DFT results

Crystal  Space group  System  Theory  Remark  Result  observed
BaCaMgP2  Cmc21  -  r2SCAN+rVV10 and r2SCAN  -  dimensionless Fröhlich coupling strength for electrons 1.01; electron polaron binding energy Ep 33 meV; effective mass of the electron polaron 0.46 mₑ; dimensionless Fröhlich hole–phonon coupling constant 1.14; polaron binding energy Ep (holes) 38 meV; hole-polaron mass m_pol 0.63 mₑ  -
α-AgF₂  No. 61  -  r2SCAN and HSE06  -  highest polar LO phonon frequency 532 cm⁻¹  -
ordered Mg₀.₉₃₇₅Zn₀.₀₆₂₅O  No. 123  free holes  r2SCAN + SOC  -  S (300 K, doping 1e+18 cm⁻³) 639 μV/K; S (300 K, doping 1e+19 cm⁻³) 441 μV/K; S (300 K, doping 1e+20 cm⁻³) 244 μV/K; S (300 K, doping 1e+21 cm⁻³) 84 μV/K  -
KY(NH2)4  C2/c  -  r²SCAN  has imaginary modes  frequency of the most unstable phonon mode -98 cm⁻¹; highest phonon frequency ω_max 3505 cm⁻¹  -
YbOBr  No. 129  at 600 K  r2SCAN+rVV10  -  median heat-carrier MFP 3.8 nm; κ-weighted median phonon speed 2.2 km s⁻¹; thermal-conductivity-weighted median phonon lifetime 2.2 ps  -
Pt(NO₃)₂  No. 14  -  r2SCAN+rVV10  -  vibrational free energy F_vib at T = 50 K 106 meV/atom; vibrational free energy F_vib at T = 100 K 105 meV/atom; vibrational free energy F_vib at T = 200 K 96 meV/atom; vibrational free energy F_vib at T = 298 K 81 meV/atom; vibrational free energy F_vib at T = 600 K 7 meV/atom; vibrational free energy F_vib at T = 1000 K -140 meV/atom  -
Ag₂Cu₂TeO₆  No. 12  at 600 K  r²SCAN  -  κL,a 2.0 W/m·K; b-axis lattice thermal conductivity 3.5 W/m·K; lattice thermal conductivity along the c axis 3.0 W/m·K  -
SrZnSnSe₄  No. 40  -  r2SCAN+rVV10 and r2SCAN  -  largest thickness-shear coupling k² 0.7 %; largest effective e31 of a substrate-clamped film 0.13 C m⁻²; energy-harvesting figure of merit FOM_max 0.16 GPa  -
Ca₁₂Bi₄PN₃  No. 229  -  r2SCAN+rVV10 and r2SCAN  -  mean energy of the longitudinal polar phonons 31 meV  -
Ca₄Mn₃O₃(BO₃)₃(CO₃)  No. 173  -  HSE06  -  electronic dielectric constant 3.40; refr. index 1.84; optical anisotropy Δn 0.091; R (below Eg) 0.088; αe 30.5 Å³ per formula unit  refractive index = 2.02 (gaudefroyite, at 589 nm, along c)
BaCuSi2P3  P21/m  at 600 K  r²SCAN  -  grain-interior phonon thermal conductivity parallel to a at 100 nm grain size 0.81 W/m·K; b-axis lattice thermal conductivity of a single 100 nm grain 0.99 W/m·K; c-axis κph within one 100 nm crystallite 0.53 W/m·K  -
LuNiGe2  Cmcm  -  r²SCAN  -  phonon energy ħω below which 50% of the resistivity ρ(77 K) arises 10 meV  -
CuScS₂  No. 12  at 600 K  r²SCAN  -  grain-interior phonon thermal conductivity parallel to a at 100 nm grain size 1.1 W/m·K; b-axis lattice thermal conductivity of a single 100 nm grain 1.6 W/m·K; c-axis κph within one 100 nm crystallite 1.1 W/m·K  -
Ba₂Nb₂O₇  No. 36  -  r²SCAN  -  refractive index for polarisation parallel to the a-axis 2.166; nb 2.024; refractive index nc (E ∥ c) 2.110  -
TaVO₅  No. 85  -  r²SCAN  -  electronic dielectric constant 4.97; ionic contribution to the dielectric constant 17.7; refr. index 2.23; optical anisotropy Δn 0.237; R (below Eg) 0.145; αe 12.4 Å³ per formula unit  -
SrSiO₃  No. 33  at 300 K  r²SCAN  -  median heat-carrier MFP 36 nm; κ-weighted median phonon speed 2.9 km s⁻¹; thermal-conductivity-weighted median phonon lifetime 11 ps  -